Calculated properties

r²SCAN on HSE06 geometries gives a Pt-on-Mg substitution (Pt_Mg) in magnesia (charge +1, spin 1/2, about D4h symmetry, nucleus: Mg with 6 O at 2.07 to 2.15 Å, 3.01 Å from the atom with the most spin, mean of 8 alike) a CQ(²⁵Mg) of 2.33 MHz and a Voronoi spin population of the atom of -0.002 electrons.

DD-RSH-CAM predicts that an In-on-Ge substitution (In_Ge) in α-quartz germanium oxide (space group P3₁21) (remark: the host's gap may be too wide; this method missed its lab check) has a trap depth Ec − Et (0/−1) of 4.74 eV.

PBEsol ΔSCF on r²SCAN+rVV10 geometries gives a C atom (in a molecule with no bond to the surface; bonded to 3 H and C; one of 2 alike) of intact adsorbed 3-hexyne on surface-hydroxylated (0001) α-Al₂O₃ (areal density of bridging OH = 15.3 nm⁻²) (surface coverage 0.73 nm⁻²) (remark: not checked against measurements) a core-level C 1s binding-energy shift (relative to C bonded to 3 H and C in gaseous hexyne) of -1.00 eV.

binary-encounter-Bethe (BEB) theory on Hartree-Fock orbitals with an ωB97M-V threshold predicts that gaseous In(dmp) (name: (3-dimethylaminopropyl)indium) (remark: this method missed its lab check) has a total electron-impact ionization cross section at the peak of 20.0 Å².

PBEsol on rescaled r²SCAN geometries predicts that Ar at a vacancy trap on the Al sublattice of cobalt monoaluminide (space group Pm3̄m) (remark: not checked against measurements; run without spin, though r2SCAN would give the crystal moments; the small cell strains the interstitial, raising its energy) has a log10 of the vacancy concentration per host atom required to trap 50% of the Ar at 100 °C of -90.6, a log10 of the vacancy concentration per host atom required to trap 50% of the Ar at 400 °C of -50.2 and a log10 of the vacancy concentration per host atom required to trap 50% of the Ar at 800 °C of -31.5.

r²SCAN+rVV10 gives a bilayer of MoSiGeN4 (N-Ge-N-Mo-N-Si-N from the bottom) on MoSiGeN4 (N-Si-N-Mo-N-Ge-N from the bottom) in AbBcBbA BcCaCcB stacking (stacking listed bottom to top, anions in uppercase) (remark: not checked against measurements) a vertical distance between the nearest atomic planes of adjacent layers of 2.852 Å, a potential step ΔV (upper minus lower vacuum) of 89.7 mV, an ω_shear (rigid layers) of 18.2 1/cm, an out-of-plane rigid-layer mode frequency of 31.9 1/cm, a ΔV (electrostatic potential averaged over atomic sites, top layer − bottom layer) of 88.1 mV and an electron transfer from the bottom layer to the top layer of -1.58 ×10¹² cm⁻².

HSE06 on r²SCAN geometries predicts that an O atom (bonded to 1 Ga and 3 Zn; 3.78 Å from the defect) at an O vacancy holding one H (charge -1; as H on metal; the missing O was bonded to 1 Ga and 3 Zn; nearest metals Zn at 1.6 Å, Zn at 2.2 Å, Zn at 2.2 Å, Ga at 2.3 Å and Zn at 3.3 Å) in amorphous Ga-Zn oxide (Ga:Zn = 1:5) (remark: such values missed their lab check; a learned potential made the glass; it may ionize in a larger cell; metals trap two of the electrons, and in HSE06 such forms are almost never as stable as charge +1) has a C_Q (e²qQ/h) of ¹⁷O of 2.01 MHz.

r²SCAN+rVV10 predicts that a Pd-on-Zn substitution (Pd_Zn) in MgZnSe₂ (space group P4̄m2) (alloy with an ordered atomic arrangement) has a Bader charge of the Pd atom in charge state +1 of 0.37 e, a Bader charge of the Pd atom in charge state 0 of 0.31 e, a Bader charge of the Pd atom in charge state -1 of 0.13 e and a Bader charge of the Pd atom in charge state -2 of -0.31 e.

r²SCAN+rVV10 gives a surface Zr atom (bonded to 6 O, and to O of the adsorbate; 1.3 Å below the adsorbate-free surface's top heavy atom) beside intact adsorbed H2O2 on hydroxylated monoclinic ZrO2(-111), with 4.5 bridging OH per nm² (coverage 0.75 per nm²) (remark: at best metastable, as a reacted form is lower; a bond of the surface opens) a length of the shortest zirconium–oxygen bond of 2.04 Å, a maximum bond distance r_max(Zr–O) of 2.24 Å and a Zr–O bond length to the adsorbate of 2.28 Å.

r²SCAN on HSE06 geometries predicts that a vacancy on the O sublattice complexed with a Ga-on-Ti substitution (V_O–Ga_Ti) in rutile (titania) (charge +2, spin 1/2, about C1 symmetry, nucleus: O with 2 Ti at 1.90 to 2.01 Å and 1 Ga at 1.95 Å, 2.68 Å from the atom with the most spin) (remark: in a test radical the isotropic part was over 25% off the all-electron value) has an isotropic hyperfine parameter a for ¹⁷O of -4.09 MHz and a ¹⁷O anisotropic hfi parameter (A∥ − a)/2 of -4.58 MHz.

ωB97M-V/SMD//B3LYP-D4 predicts that the aqueous cleavage of the Si-O bond of SiF3-OSO2OH (a cluster model of SiO2 in sulfuric acid) by F⁻ (3 further explicit waters, etchant at 1 mol/L, a second alternative to the lowest path found, associative path) (remark: this method missed its lab check) has a maximum Gibbs energy rise from the reactants or any minimum to a later transition state at 25 °C of 22.6 kJ mol⁻¹.

HSE06 predicts that Ca on Ga's site next to Mn on Ga's site in wurtzite GaN (space group P63mc) (net spin 3 μB at charge 0 and 4 μB at charge -1) has an offset ΔQ of the potential energy curve minima for charge states 0 and -1 of 1.24 amu^½ Å and a largest atom displacement on changing charge state, 0/-1 of 0.14 Å.